DFT results

Crystal & Symmetry & Method & Remark & Alloy formation enthalpy from the I212121 parent compounds AgAlSeTe and AgGaSeTe [meV/atom] \\
\hline
Ag$_{4}$AlGa$_{3}$Se$_{4}$Te$_{4}$ & C2, No. 5 & GGA-PBE & doubtful: it includes the strain energy of another functional's geometry & 0.733 \\
Ag4Al3GaSe4Te4 & C2 & GGA-PBE & doubtful: it includes the strain energy of another functional's geometry & 0.537 \\